DFT results

## a shorted capacitor of wurtzite Al0.67Sc0.33N (0001) between Pt(111) electrodes, 8 cation planes thick, ordered alloy with zigzag chains of the rarer cation, fcc Pt strained to fit the film, single domain, with 1 N added for each outermost cation at its top interface, polarized away from the top interface
RPBE on r²SCAN+rVV10 geometries results
remark: not checked against measurements; an interface reacted; includes any change in the interface's reconstruction
formation energy with respect to the stoichiometric interface and N<sub>2</sub> at 0 K, without corrections: 1.54 eV per N added